DFT-r2SCAN gives Mg replacing Ca (Mg_Ca) in Ca2PtAl3 (R-3m) (25% Mg) a length of lattice vector a of 5.463 Å, a cell length c of 13.25 Å, an average bond length at the dopant site (16 nearest neighbors) of 3.215 Å and a relative change in volume per atom of -3.402 %. DFT-r2SCAN predicts that Fe replacing Ni (Fe_Ni) (next to 5 Co, 4 Ni and 3 Pd) in Co4Pd3Ni3 (Cm) (1 in 9) has a length of lattice vector a of 15.94 Å, a lattice parameter b of 2.602 Å, a cell length c of 6.099 Å, an average bond length at the dopant site (12 nearest neighbors) of 2.579 Å and a relative change in volume per atom of 0.370 %.